When ordered GeZr₀.₅Ti₀.₅O₃ [Pmm2] is calculated with PBE (remark: doubtful), the hole mass (harmonic mean over directions) is 0.733 m_e.

We ran r2SCAN on MgGeO₃ [R32] (-0.8% (112̄0) biaxial strain) (remark: doubtful) and found that its hole mass (harmonic mean over directions) is 2.484 m_e.

When WMo3Se8 [Pmm2] is calculated with r2SCAN+rVV10, the hole mass (harmonic mean over directions) is 0.912 m_e.

When a two-dimensional crystal of BiSbSeTe₂ is calculated with PBE, the hole mass (harmonic mean over directions) is 0.324 m_e.

When Ca₂TiSiO₆ [P4/mmm] is calculated with PW91 (remark: doubtful), the hole mass (harmonic mean over directions) is 1.118 m_e.

We ran r2SCAN on B₆N₅P [Cm] (-2% (010) biaxial strain) and found that its hole mass (harmonic mean over directions) is 0.350 m_e, its energy relative to the unstrained cell is 15.09 meV/atom and its mean in-plane stress, positive in tension is -18.41 GPa.

We ran PBEsol on BaAl₂B₂O₇ [R32] (-1.5% (0001) biaxial strain) (remark: doubtful) and found that its hole mass (harmonic mean over directions) is 4.928 m_e.

When CsAu3AsCl [P3m1] is calculated with PBEsol, the hole mass (harmonic mean over directions) is 0.324 m_e.

When BaTiO₃ [I4/m] (+2% biaxial strain parallel to (001), zero out-of-plane strain) is calculated with PBE (remark: doubtful), the hole mass (harmonic mean over directions) is 2.447 m_e.

When a two-dimensional crystal of ordered Mo₀.₅W₀.₅S₂ (uniaxial ΔL/L0 = +3% along the in-plane direction orthogonal to a shortest lattice vector) is calculated with GFN1-xTB (tight binding), the hole mass (harmonic mean over directions) is 1.051 m_e, the energy relative to the unstrained cell is 7.459 meV/atom and the uniaxial stress, positive in tension is 2.548 N/m.

We ran PBEsol on ZnCdGaSc₃O₈ [R3m] (same cell size and shape as ZnCdGaAl₃O₈) and found that its hole mass (harmonic mean over directions) is 0.951 m_e.

When NaScZr2O6 [I-42m] is calculated with PBE, the hole mass (harmonic mean over directions) is 1.299 m_e.

When SrZnF₄ [Cmc2₁] (same cell size and shape as BaZnF₄) is calculated with PBEsol (remark: doubtful), the hole mass (harmonic mean over directions) is 2.614 m_e.

We ran PBEsol on TlPbI₃ [Pm3̄m] (pressure: 4 GPa) and found that its hole mass (harmonic mean over directions) is 0.056 m_e.

We ran GFN1-xTB (tight binding) on zinc-blende Si₀.₅Ge₀.₅ and found that its hole mass (harmonic mean over directions) is 0.209 m_e.

We ran BLYP on Ruddlesden-Popper Sr₂ZrO₄ (-4.5% biaxial strain parallel to (001), zero out-of-plane strain) and found that its hole mass (harmonic mean over directions) is 1.429 m_e, its energy relative to the unstrained cell is 63.73 meV/atom and its mean in-plane stress, positive in tension is -15.82 GPa.

We ran r2SCAN+D3(BJ) on CsCl-type CsAu [Pm3̄m] (uniaxial strain ε = +1.2% along [001]) and found that its hole mass (harmonic mean over directions) is 0.191 m_e, its energy relative to the unstrained cell is 0.266 meV/atom and its uniaxial stress, positive in tension is 0.189 GPa.

We ran PBEsol on GeSi₂N₄ [P2₁/m] and found that its hole mass (harmonic mean over directions) is 1.118 m_e.

When ordered Ge₀.₅Si₀.₅C [P4̄m2] (-1.5% (001) biaxial strain) is calculated with PBE, the hole mass (harmonic mean over directions) is 0.411 m_e, the energy relative to the unstrained cell is 6.166 meV/atom and the mean in-plane stress, positive in tension is -5.998 GPa.

When ordered Ca₀.₅Sr₀.₅SnO₃ [P4/mmm] (pressure: 8 GPa) is calculated with PBEsol (remark: doubtful), the hole mass (harmonic mean over directions) is 0.961 m_e.

We ran PBEsol on PbLaScO₄ [I4mm] (uniaxial strain ε = +3% along [001]) and found that its hole mass (harmonic mean over directions) is 0.690 m_e, its energy relative to the unstrained cell is 1.666 meV/atom and its uniaxial stress, positive in tension is 1.285 GPa.

When ordered In₀.₆Ga₀.₄P [R3m] (-4.5% (0001) biaxial strain) is calculated with PBEsol, the hole mass (harmonic mean over directions) is 0.181 m_e, the energy relative to the unstrained cell is 48.22 meV/atom and the mean in-plane stress, positive in tension is -7.757 GPa.

We ran PBEsol+D3(BJ) on Mg2Zn3O5 [Cm] (+1.5% shear strain between [010] and [001]) and found that its hole mass (harmonic mean over directions) is 0.786 m_e.

When Pb₃HfZr₂O₉ [Cmmm] is calculated with SCAN (remark: doubtful), the hole mass (harmonic mean over directions) is 1.909 m_e.